DFT results

Formula	Space group	Case	Method	Remark	Result
α-cristobalite SiO2(101) with 4.9 Si-H per nm²	-	etch step (*O)3SiH + HF(g) + NH3(g) → (*O)2SiHF + *OH + NH3(g) (HF breaking the Si-O back bond, with NH3 as the proton's relay), 1.63 nm² cell	HSE06-D3(BJ)//r2SCAN+rVV10 with a ωB97M-V cluster correction	r2SCAN+rVV10 missed its lab check on barriers; a higher saddle may lie on the way; the saddle covers only a later part of the step; the saddle covers only part of the step	backward activation energy Ea,b (adsorbed products as reference) 0.17 eV
CC(CF3)O on Ru(0001)	-	-	rev-vdW-DF2	this method missed its lab check	energy of formation from CH4(g), H2O(g), HF(g) and H2(g) 4.68 eV
OH adsorbed on the nitrogen-terminated (10-11) face of epsilon-phase TaN	-	-	rev-vdW-DF2	-	q_Bader(ads) -0.65 e; Δφ on adsorption at 1.12 nm² per adsorbate -0.24 eV; highest harmonic vibrational frequency of the adsorbate 3624 1/cm
monoclinic HfO2	P21/c	Si on Hf's site next to interstitial O, charge +1, at a 3-fold site of O, C1 symmetry, local vibrational mode: the only one, mainly a stretch of O-O	r2SCAN	its lab check passed, but had no case like this	harmonic vibrational wavenumber 1056 1/cm; harmonic wavenumber after ¹⁶O → ¹⁸O isotopic substitution of the defect's oxygen 1027 1/cm; localized-mode frequency in the harmonic approximation with an O at 1.35 Å from the defect's O labeled as ¹⁸O rather than ¹⁶O 1027 1/cm
amorphous TiO2 with 4.1 OH per 100 Å² of surface	-	reaction HfCp2Cl2 → Hf(C5H5)2Cl* + Cl* (HfCp2Cl2 = dichlorobis(cyclopentadienyl)hafnium), A = 1.46 nm², P = 10 Pa	transition-state theory on ωB97M-V//r2SCAN+rVV10	r2SCAN+rVV10 missed its lab check on sticking probabilities; one patch of a glass that a learned potential made; the product can fall back, so it assumes a further step that takes 1 s	log10 of the site-normalized net reaction rate in s⁻¹ at 150 °C, with competing channels neglected 0.1; log10 of the site-normalized net reaction rate in s⁻¹ at 250 °C, with competing channels neglected -1.4; log10 of the site-normalized net reaction rate in s⁻¹ at 350 °C, with competing channels neglected -3.6; log10 of the site-normalized net reaction rate in s⁻¹ at 450 °C, with competing channels neglected -5.1
amorphous In-Ga-O with In:Ga = 3:1	-	O atom (bonded to 4 In at 2.03 to 2.50 Å), defect-free, melt-quenched sample 3	r2SCAN with semicore states	such values missed their lab check; a learned potential made the glass	¹⁷O quadrupole coupling constant (C_Q) 3.42 MHz
gas-phase dissociation SnMe(NMe2)2⁺ → SnMe(NMe2) + NMe2⁺	-	-	ωB97M-V//ωB97X-D3(BJ)	not checked against measurements; a ground state's spin is unsure; the ion is taken intact, though it has a lower isomer	fragmentation energy at 0 K 3.77 eV
Si(100)-(2×1), with one H on each dimer atom	-	-	HSE06+D3(BJ)//r2SCAN+rVV10	a thin slab's edges, which may be those of its other face	valence band maximum relative to the vacuum level -5.43 eV; conduction band minimum relative to the vacuum level -3.59 eV
bare W(110)	-	reaction HfCl4 → HfCl3* + Cl* at a full inhibitor layer of methanethiol (bound by MeSH → CH3S* + ½ H2; 8.1 per nm²), 1.48 nm² cell, gas at 10 Pa	transition-state theory on r2SCAN+rVV10	not checked against measurements; a product has no bond to the surface, and might desorb; other bonds change too; the inhibitors move aside, over an unknown barrier; with estimated vibrations	log10(k_−1/s⁻¹) for the reverse step at 250 °C 11.5
Ga2O3 in the amorphous state	-	Ga atom (bonded to 4 O; 2.68 Å from the defect) at interstitial H (charge -1; as H on metal; nearest metals Ga at 1.5 Å, Ga at 2.7 Å, Ga at 2.9 Å, Ga at 3.1 Å and Ga at 3.4 Å)	r2SCAN	not checked against measurements; a learned potential made the glass; usually not the lowest form at this charge; without the cell's charged background, about 0.2 eV higher per unit of positive charge; with the core hole its sign may differ	initial-state gallium 1s core-electron binding energy minus its mean value in the film without defects 0.17 eV; Ga 1s binding energy shift without final-state effects, relative to the same atom in the absence of the defect -0.04 eV
the aqueous cleavage of the Si-O bond of Si(OH)3-OH by H3PO4 with H3O⁺	-	3 further explicit waters, etchant at 1 mol/L, its parts already together, associative path	ωB97M-V/SMD//B3LYP-D4	this method missed its lab check; the change with temperature is unreliable	effective activation Gibbs energy at 80 °C (maximum rise above the lowest preceding minimum, reactants included) 59.2 kJ mol⁻¹; common logarithm of the transition-state theory (TST) rate per bond per second with 1 molar pre-associated etchant at 80 °C 4.1; effective activation Gibbs energy at 160 °C (maximum rise above the lowest preceding minimum, reactants included) 75.4 kJ mol⁻¹; common logarithm of the transition-state theory (TST) rate per bond per second with 1 molar pre-associated etchant at 160 °C 3.9
BH3* + Br* -> BH2* + HBr* on Mo (111)	-	-	optB88-vdW//rev-vdW-DF2	not checked against measurements	ΔE of reaction with adsorbates at infinite separation 2.28 eV